Computed values

1. Ti2FeIr2PtAl2 [P-4m2]: MACE-MPA-0 (machine-learned potential) volume 14.2 A^3/atom
2. AuNb6Ta [Pm-3, cubic]: BEEF-vdW volume 18.3 A^3/atom